Calculated properties

Compound & Symmetry & Theory & Remark & Top optical phonon [cm⁻¹] \\
\hline
CSi$_3$ & R3m & GFN1-xTB (tight binding) & without LO-TO splitting & 636 \\
SrPbTiSnO$_6$ & P4mm & PBEsol & without LO-TO splitting & 745 \\